Within rev-vdW-DF2, Ge2BiGaTe5 (No. 156) (P3m1 order with 30% unlike pairs) is found to have a near-Fermi-level density of states (DOS, window half-width ≈ 0.4 eV) of 0.344 states/eV per atom and a relative energy taking the P3m1 atomic ordering with 20% unlike-species pairs as zero of 0.624 meV per atom.
Experiment gives PbS (Fm-3m) a smallest direct gap of 0.41 eV (rocksalt, 300 K, direct). galena (PbS) (No. 225) was studied in PBEsol, where its calculated smallest valence-to-conduction band gap at the same k-point equals 0.198 eV.
SnSiGe2 (No. 122) (-1% biaxial strain in the (001) plane) was studied in PBEsol, where its unit-cell edge length a equals 5.773 Å, its lattice parameter c equals 11.67 Å, its ρ_calc equals 4.987 g/cm3, its mean NN distance equals 2.459 Å, its d_min(Si–first shell) equals 2.405 Å and its maximum distance from Si to its first-shell neighbors equals 2.405 Å.
Within r2SCAN, KNaFeF4 (potassium sodium iron fluoride) (No. 107) (at 12 GPa) is found to have a cell volume per atom of 12.6 A^3/atom.
Within PW91, a sheet of CdMnCl4 (+3.6% biaxial strain in its plane) is found to have a maximum local spin moment of 4.681 μB, an E_strain of 13.20 meV per atom and a mean in-plane 2D stress (positive = tensile) of 1.304 N/m.
Ti2P2As3I3 (No. 8) was studied in PBE+D3(BJ), where its near-Fermi-level density of states (DOS, window half-width ≈ 0.2 eV) equals 0.415 states/eV per atom.
Experimentally, LiBr (Fm-3m) has a static permittivity of 13.2 (single crystal, 293 K, at 1 kHz). Within PBEsol, wurtzite LiBr (No. 186) is found to have an εs of 4.8.
HfZrS4 (hafnium zirconium sulfide) (No. 164) (-1.2% biaxial strain in the (0001) plane) was studied in PBE+D3(BJ), where its reciprocal of the direction-averaged inverse hole effective mass equals 0.622 m_e, its E_strain equals 3.482 meV per atom and its average of the two in-plane principal stresses (tension taken as positive) equals -2.092 GPa.